DFT results

compound	symmetry	theory	result
Ir3MgB2	P6/mmm	r2SCAN meta-GGA	mean Bader effective charge QB of Mg 1.67 e; mean Bader effective charge QB of Ir -0.64 e; mean Bader effective charge QB of B 0.13 e
Sn4Mn6ScGe2	Amm2	r2SCAN meta-GGA	mean Bader effective charge QB of Sc 1.47 e; mean Bader effective charge QB of Mn 0.33 e; mean Bader effective charge QB of Sn -0.60 e; mean Bader effective charge QB of Ge -0.53 e
InHg2AgSe4	I-42m	r²SCAN+rVV10	mean Bader effective charge QB of Ag 0.33 e; mean Bader effective charge QB of Hg 0.43 e; mean Bader effective charge QB of In 1.14 e; mean Bader effective charge QB of Se -0.58 e
CoHPO3·H2O	Pca21	r²SCAN+U+rVV10	mean Bader effective charge QB of Co 1.48 e; mean Bader effective charge QB of H 0.24 e; mean Bader effective charge QB of P 3.67 e; mean Bader effective charge QB of O -1.46 e
Mn3Y2Ge4	Cmce	r2SCAN meta-GGA	mean Bader effective charge QB of Y 1.64 e; mean Bader effective charge QB of Mn 0.44 e; mean Bader effective charge QB of Ge -1.15 e
CuIr2Zr3	Cmmm	r2SCAN meta-GGA	mean Bader effective charge QB of Zr 1.61 e; mean Bader effective charge QB of Ir -1.94 e; mean Bader effective charge QB of Cu -0.95 e
Fe2Fr3Br8	Cm	r²SCAN+U+rVV10	mean Bader effective charge QB of Fr 0.87 e; mean Bader effective charge QB of Fe 1.31 e; mean Bader effective charge QB of Br -0.65 e
AlMo2V3	P4/mmm	r2SCAN meta-GGA	mean Bader effective charge QB of V 0.54 e; mean Bader effective charge QB of Mo -0.76 e; mean Bader effective charge QB of Al -0.10 e